Calculated properties

Crystal  Symmetry  System  Theory  Remark  Result
interstitial Cl in amorphous InGaZnO4 of low density (4.75 g/cm³)  -  -  HISS  a learned potential made the glass; not checked against measurements; a lower hop is often missed; one hop doesn't show how mobile it is  standard deviation over sites of the lowest single-hop barrier (charge -1, Cl moves to another place) 0.49 eV
monoclinic ZrO$_{2}$($\bar{1}$11) fluorinated to 18.0 F nm⁻²  -  etch step *ZrF4 + HCl(g) → *ZrF4-Cl + H (on 1 O), where Cl is shared with Zr (HCl splitting its H-Cl bond), at a site with one Zr that starts bonded to O at 1.97, O at 1.99, O at 2.24, F at 2.02, F at 2.07, F at 2.16 and F at 2.36 Å, 1.33 nm² cell  HSE06-D3(BJ)//r²SCAN+rVV10  the saddle may be that of another motion; the surface is metastable, as it has a lower form  calculated gap of the thin slab with its surface states (at the transition state) 4.61 eV
hexagonal V$_{2}$AlC  No. 194  interstitial O diffusion, at the highest saddle for diffusion in three dimensions, O next to 6 V, host C displaced off the lattice sites  r²SCAN  -  vibrational energy ħω of O in the fixed host (lowest of three modes) 57 meV; vibrational energy ħω of O in the fixed host (middle of three modes) 59 meV; vibrational energy ħω of O in the fixed host (highest of three modes) 73 meV
Sc-doped, O-deficient tetragonal HfO$_{2}$ (P42/nmc) with Sc on 12.5% of cation sites and compensating vacancies on 3.12% of O sites  -  clamped to the polar phase's (001) plane at +2% biaxial strain, in its own lowest orientation, one quasi-random Hf28Sc4O62 cell  HSE06 on r²SCAN+rVV10 geometries  the same calculation in r2SCAN+rVV10 missed its lab check; the tetragonal cell is distorted, and is tetragonal only on average  energy relative to the polar Pca21 film 9.8 meV per formula unit
HfO$_{2}$(001) (monoclinic, clean surface)  -  ordered monolayer of the carboxylic acid C12H25NO2 (R-COOH → RCOO* + H*, R = 11-aminoundecyl, H* on a surface anion), 2.53 molecules per nm², 2 per cell  rev-vdW-DF2  not checked against measurements; the surface may rebuild to a lower form; includes a rearrangement of the surface  reaction energy per molecule (from the uncoated surface and the gas, negative if favourable) -3.42 eV; reaction energy per area (from the uncoated surface and the gas, negative if favourable) -8.6 eV/nm²
fragmentation of adsorbed Si$_{3}$H$_{8}$ into adsorbed SiH$_{3}$SiHSiH$_{3}$ and one hydrogen adatom on the Si-terminated (111) face of C54 TiSi$_{2}$ precovered with iodine at an areal density of 5.9 atoms/nm²  -  1.36 nm² cell  harmonic transition-state theory on rev-vdW-DF2  this method missed its lab check on clean surfaces' barriers; the surface itself rearranges; the layer rearranges into a higher form than its reference, and a lower one may exist; the layer has a lower arrangement that the search missed  log10 of the backward rate constant in s⁻¹ (300 °C, per site at unit coverages) 3.3
ordered Hf$_{0.5}$Zr$_{0.5}$O$_{2}$  No. 7  F-Y pair (F$_{\mathrm{O}}$–Y$_{\mathrm{Zr}}$), polar orthorhombic phase, Hf and Zr in alternate (001) planes, charge -2, on the O site with 2 Zr at 2.04 to 2.16 Å and 1 Hf at 2.13 Å  r²SCAN  such values missed their lab check  initial-state O 1s binding-energy shift from the perfect crystal (mean over 2 atoms 2.3 Å from the defect's centre) -0.43 eV; initial-state O 1s binding-energy shift from the perfect crystal (mean over 2 atoms 2.8 Å from the defect's centre, the lower in value of 2 sorts there) -0.51 eV; initial-state O 1s binding-energy shift from the perfect crystal (one atom 2.8 Å from the defect's centre, the higher in value of 2 sorts there) -0.45 eV; initial-state O 1s binding-energy shift from the perfect crystal (one atom 3.0 Å from the defect's centre, the lower in value of 2 sorts there) -0.40 eV; initial-state O 1s binding-energy shift from the perfect crystal (one atom 3.0 Å from the defect's centre, the higher in value of 2 sorts there) -0.24 eV; initial-state O 1s binding-energy shift from the perfect crystal (one atom 3.3 Å from the defect's centre) -0.22 eV
Si-Si bond of Si(OH)$_{2}$-Si on an edge of an H-terminated ten-atom silicon cluster (a (100) surface model), oxidized by H$_{2}$O$_{2}$ in the presence of HF in water  -  3 further explicit waters, etchant at 1 mol/L, its parts already together, multistep oxidation  r²SCAN-D4/SMD//B3LYP-D4  this method missed its lab check  Gibbs energy of the reactant complex relative to the separated reactants (25 °C) 3.6 kJ/mol; Gibbs energy of the intermediate relative to the separated reactants (adduct, 25 °C) 53.6 kJ/mol; Gibbs energy of the second transition state relative to the separated reactants (Si-O forms, Si-Si breaks, O-O breaks and 2 H transfers, 25 °C) 43.7 kJ/mol; Gibbs energy of the product complex relative to the separated reactants (25 °C) -504.9 kJ/mol
the reaction CH3C(O)2CHC(CH2)O* + O* → CH3C(O)2CHC(CH)O* + OH* on Ir(100)  -  -  optB88-vdW//rev-vdW-DF2  the same calculation in rev-vdW-DF2 missed its lab check  activation barrier from the separately adsorbed reactants 1.29 eV
Hf at the Σ11 (113)[1$\bar{1}$0] symmetric tilt grain boundary of fcc Cu  -  one solute atom per 0.85 nm²  r²SCAN  not checked against measurements  free-surface segregation energy from a substitutional site in bulk Cu (negative if bound) (solute left where the cleavage finds it) 0.17 eV
Mo monomer on a monolayer of Ru strained pseudomorphically to W(110)  -  -  transition-state theory on r²SCAN+rVV10 with PBEsol's prefactor  not checked against measurements; a lower route may have been missed; the slab's magnetism may be an artefact; the clean slab's structure differs between functionals; the added element's arrangement is assumed  rate per path of hopping in the easiest direction (25 °C) 1.0 s⁻¹; rate per path of hopping in the easiest direction (100 °C) 340 s⁻¹; rate per path of hopping in the easiest direction (250 °C) 260000 s⁻¹; rate per path of hopping in the easiest direction (400 °C) 1e+07 s⁻¹
N_Si–H complex near the SiO$_{2}$/Si(001) interface (model 3)  -  7.3 Å into the Si from interface 1  HISS  one site in one model; the passivant doesn't stay bonded at the defect; not checked against measurements  binding energy (positive if bound) relative to a free H atom (charge 0 before and after) 3.00 eV; binding energy (positive if bound) relative to a free H atom (Fermi level at the VBM of Si) 2.60 eV; binding energy (positive if bound) relative to a free H atom (Fermi level at mid-gap of Si) 3.00 eV; binding energy (positive if bound) relative to a free H atom (Fermi level at the CBM of Si) 2.79 eV